PBEsol gives the (11-20) surface of Sc2PAs (P63/mmc) (7.5 Å film) a surface energy per unit area of 1.44 J/m2.
SOGGA predicts that a (10-10)-oriented surface of ThCs2I6 (#164) (14.5 Å thick layer) (remark: doubtful: it includes the strain energy of another functional's geometry) has a surface energy per unit area of 0.06 J/m2.
PET-MAD-S 1.6 (machine-learned potential) predicts that a (10-11)-oriented surface of AgMgCl3 (#148) (10.7 Å thick layer) has a surface energy per unit area of 0.30 J/m2.
HSE06 gives a (100)-oriented surface of MoV (#129) (12.2 Å thick layer) (remark: doubtful: it includes the strain energy of another functional's geometry) a surface energy per unit area of 3.41 J/m2.
MACE-MPA-0 (machine-learned potential) gives a (001)-oriented surface of Ni4ZrP2 (#136) (8.9 Å thick layer) a surface energy per unit area of 1.99 J/m2.
MACE-MPA-0 (machine-learned potential) predicts that a (11-20)-oriented surface of TiTa3C4 (#166) (7.8 Å thick layer) has a surface energy per unit area of 2.91 J/m2.
HSE06 gives the (110) surface of Ti8Ir2Ga (C2/m) (12.3 Å film) (remark: doubtful: it includes the strain energy of another functional's geometry) a surface energy per unit area of 2.14 J/m2.
HSE06 gives the (100) surface of K2MgGeS4 (C2) (3.5 Å film) a surface energy per unit area of 0.33 J/m2.
r2SCAN predicts that a (100)-oriented surface of Ga2Ni5Si (#139) (9.1 Å thick layer) has a surface energy per unit area of 1.75 J/m2.
PET-OMAD-S (machine-learned potential) predicts that the (11-20) surface of Ta2CN (P-6m2) (7.4 Å film) has a surface energy per unit area of 2.92 J/m2.
PBEsol+D3(BJ) gives a (110)-oriented surface of La2OSe2 (#36) (12.0 Å thick layer) (remark: doubtful: it includes the strain energy of another functional's geometry) a surface energy per unit area of 1.37 J/m2.
PET-OMat-S (machine-learned potential) gives the (001) surface of TaPt8 (I4/mmm) (5.9 Å film) a surface energy per unit area of 2.17 J/m2.
HSE06 predicts that a (10-10)-oriented surface of Cr4Mo2V3 (#164) (3.6 Å thick layer) (remark: doubtful: it includes the strain energy of another functional's geometry) has a surface energy per unit area of 3.32 J/m2.
r2SCAN+rVV10 gives a (11-20)-oriented surface of NiTi3S6 (#148) (5.8 Å thick layer) (remark: doubtful: it includes the strain energy of another functional's geometry) a surface energy per unit area of 0.84 J/m2.
r2SCAN+rVV10 gives a (101)-oriented surface of scheelite-type VLuO4 (13.5 Å thick layer) a surface energy per unit area of 1.37 J/m2.
PBEsol+D3(BJ) predicts that the (110) surface of NaH3ZnO3 (P42bc) (7.6 Å film) (remark: doubtful: it includes the strain energy of another functional's geometry) has a surface energy per unit area of 0.86 J/m2.
MACE-MPA-0 (machine-learned potential) gives a (100)-oriented surface of SnAuAs (#5) (13.3 Å thick layer) a surface energy per unit area of 0.34 J/m2.
PET-OMat-S (machine-learned potential) predicts that a (100)-oriented surface of Co2La3Si2N3 (#139) (3.8 Å thick layer) has a surface energy per unit area of 1.19 J/m2.
r2SCAN+rVV10 gives a (110)-oriented surface of PdRb2Cl3I (#38) (10.3 Å thick layer) a surface energy per unit area of 0.27 J/m2.
PBEsol predicts that a (11-20)-oriented surface of CuYbSb (#186) (8.9 Å thick layer) has a surface energy per unit area of 1.11 J/m2.
SOGGA gives the (100) surface of Nb6Mo (C2/m) (15.3 Å film) (remark: doubtful: it includes the strain energy of another functional's geometry) a surface energy per unit area of 2.71 J/m2.
MACE-MPA-0 (machine-learned potential) gives a (100)-oriented surface of Rh4WMg3 (#139) (10.9 Å thick layer) a surface energy per unit area of 1.58 J/m2.
PET-MAD-S 1.6 (machine-learned potential) gives a (001)-oriented surface of YAsTe (#62) (8.0 Å thick layer) a surface energy per unit area of 0.75 J/m2.
PET-OMat-S+D3(BJ) (machine-learned potential) predicts that a (010)-oriented surface of LiSeAsS (#8) (7.9 Å thick layer) has a surface energy per unit area of 0.44 J/m2.